rev-vdW-DF2//r²SCAN+rVV10 run on bare Ru(0001), reaction HfCp(NMe2)3 → Hf(C5H5)(NMe2)2* + NMe2* (HfCp(NMe2)3 = (cyclopentadienyl)tris(dimethylamido)hafnium) at a full inhibitor layer of 1-hexyne (bound by BuCCH → C6H9* + ½ H2; 6.3 per nm²), 1.57 nm² cell (remark: not checked against measurements; a surface atom is drawn up, over an unknown barrier; from a constrained structure, not a true saddle) finished: transition-state energy (relative to the separated reactants) = 9.32 eV, activation barrier (from the adsorbed state) = 9.85 eV, shift of the transition-state energy by the inhibitor (inhibited less uninhibited surface, each at its best site) = 11.09 eV